Simulation summary

## CoPO (P2<sub>1</sub>3)
PET-OMAD-S (machine-learned potential) results
longitudinal wave speed c<sub>L</sub> in a polycrystal: 7.596 km/s
shear sound speed (polycrystalline): 4.262 km/s
elastic Debye temperature θ<sub>D</sub>: 651.7 K

## Ag<sub>2</sub>HfTeO<sub>6</sub> (Fm-3m)
PET-OMat-S+D3(BJ) (machine-learned potential) results
longitudinal wave speed c<sub>L</sub> in a polycrystal: 5.934 km/s
shear sound speed (polycrystalline): 3.144 km/s
elastic Debye temperature θ<sub>D</sub>: 449.4 K

## Cs2NaCrF6 (Fm-3m)
MACE-MPA-0 (machine-learned potential) results
longitudinal wave speed c<sub>L</sub> in a polycrystal: 3.764 km/s
shear sound speed (polycrystalline): 2.100 km/s
elastic Debye temperature θ<sub>D</sub>: 267.3 K

## Mn<sub>3</sub>Se<sub>4</sub> (Fd-3m), in the Ni<sub>3</sub>Se<sub>4</sub> lattice
SevenNet-0 (machine-learned potential) results
longitudinal wave speed c<sub>L</sub> in a polycrystal: 4.064 km/s
shear sound speed (polycrystalline): 1.990 km/s
elastic Debye temperature θ<sub>D</sub>: 255.7 K

## V<sub>2</sub>FeIr<sub>3</sub> (Cmmm)
PBEsol results
longitudinal wave speed c<sub>L</sub> in a polycrystal: 5.658 km/s
shear sound speed (polycrystalline): 3.222 km/s
elastic Debye temperature θ<sub>D</sub>: 453.3 K

## rock-salt CsH (Fm-3m)
PET-OMat-S (machine-learned potential) results
longitudinal wave speed c<sub>L</sub> in a polycrystal: 2.370 km/s
shear sound speed (polycrystalline): 1.442 km/s
elastic Debye temperature θ<sub>D</sub>: 147.2 K

## Co<sub>2</sub>Ni<sub>2</sub>Cu<sub>3</sub> (Imm2)
PBEsol results
longitudinal wave speed c<sub>L</sub> in a polycrystal: 5.798 km/s
shear sound speed (polycrystalline): 2.984 km/s
elastic Debye temperature θ<sub>D</sub>: 450.4 K

## MnCuCoAl (F-43m)
SevenNet-0 (machine-learned potential) results
longitudinal wave speed c<sub>L</sub> in a polycrystal: 4.773 km/s
shear sound speed (polycrystalline): 2.032 km/s
elastic Debye temperature θ<sub>D</sub>: 298.5 K

## NaCl-type YAs
PET-MAD-S 1.6 (machine-learned potential) results
longitudinal wave speed c<sub>L</sub> in a polycrystal: 5.138 km/s
shear sound speed (polycrystalline): 3.090 km/s
elastic Debye temperature θ<sub>D</sub>: 349.6 K

## RbVN<sub>2</sub> (Fd-3m)
PET-OMat-S+D3(BJ) (machine-learned potential) results
longitudinal wave speed c<sub>L</sub> in a polycrystal: 6.365 km/s
shear sound speed (polycrystalline): 3.016 km/s
elastic Debye temperature θ<sub>D</sub>: 387.3 K

## MgNi<sub>2</sub> (Fd-3m)
EAM (force field) results
longitudinal wave speed c<sub>L</sub> in a polycrystal: 5.975 km/s
shear sound speed (polycrystalline): 2.976 km/s
elastic Debye temperature θ<sub>D</sub>: 405.4 K

## MnNi<sub>2</sub>Li (Fm-3m)
MACE-MPA-0 (machine-learned potential) results
longitudinal wave speed c<sub>L</sub> in a polycrystal: 5.195 km/s
shear sound speed (polycrystalline): 2.746 km/s
elastic Debye temperature θ<sub>D</sub>: 401.1 K